r2SCAN gives Ca2Zn6Al [P-3m1] an optical absorption per unit volume of a small spherical particle in water between 400 and 700 nm of 17 μm²/μm³ and an optical absorption per unit volume of a small spherical particle in water between 700 and 1350 nm of 2.3 μm²/μm³.
r²SCAN+rVV10 predicts that La2AlSe [Cmcm] has an optical absorption per unit volume of a small spherical particle in water between 400 and 700 nm of 26 μm²/μm³ and an optical absorption per unit volume of a small spherical particle in water between 700 and 1350 nm of 9.5 μm²/μm³.
r2SCAN predicts that Sr3Cu4 [Cmcm] has an optical absorption per unit volume of a small spherical particle in water between 400 and 700 nm of 34 μm²/μm³ and an optical absorption per unit volume of a small spherical particle in water between 700 and 1350 nm of 5.0 μm²/μm³.
r2SCAN gives Ti4Sn2N [I4/mmm] an optical absorption per unit volume of a small spherical particle in water between 400 and 700 nm of 14 μm²/μm³ and an optical absorption per unit volume of a small spherical particle in water between 700 and 1350 nm of 6.0 μm²/μm³.
r2SCAN gives CaMg8 [I4/mmm] an optical absorption per unit volume of a small spherical particle in water between 400 and 700 nm of 9.1 μm²/μm³ and an optical absorption per unit volume of a small spherical particle in water between 700 and 1350 nm of 1.6 μm²/μm³.
r2SCAN predicts that Sc2Rh5InB2 [P4/mbm] has an optical absorption per unit volume of a small spherical particle in water between 400 and 700 nm of 14 μm²/μm³ and an optical absorption per unit volume of a small spherical particle in water between 700 and 1350 nm of 4.9 μm²/μm³.
r2SCAN gives ZrPd2Cu [Pmmn] an optical absorption per unit volume of a small spherical particle in water between 400 and 700 nm of 11 μm²/μm³ and an optical absorption per unit volume of a small spherical particle in water between 700 and 1350 nm of 6.4 μm²/μm³.
r2SCAN gives Rh5Ir2Pt5 [C2/m] an optical absorption per unit volume of a small spherical particle in water between 400 and 700 nm of 7.5 μm²/μm³ and an optical absorption per unit volume of a small spherical particle in water between 700 and 1350 nm of 1.5 μm²/μm³.
r2SCAN predicts that SrPt2ZnSi2 [P-3m1] has an optical absorption per unit volume of a small spherical particle in water between 400 and 700 nm of 25 μm²/μm³ and an optical absorption per unit volume of a small spherical particle in water between 700 and 1350 nm of 3.3 μm²/μm³.
r2SCAN gives Ti2MoC2 [C2/m] an optical absorption per unit volume of a small spherical particle in water between 400 and 700 nm of 14 μm²/μm³ and an optical absorption per unit volume of a small spherical particle in water between 700 and 1350 nm of 5.8 μm²/μm³.
r2SCAN gives MoRh5Zn4 [P4/mmm] an optical absorption per unit volume of a small spherical particle in water between 400 and 700 nm of 15 μm²/μm³ and an optical absorption per unit volume of a small spherical particle in water between 700 and 1350 nm of 5.2 μm²/μm³.
r2SCAN predicts that Nb3NiC [Cmcm] has an optical absorption per unit volume of a small spherical particle in water between 400 and 700 nm of 13 μm²/μm³ and an optical absorption per unit volume of a small spherical particle in water between 700 and 1350 nm of 4.1 μm²/μm³.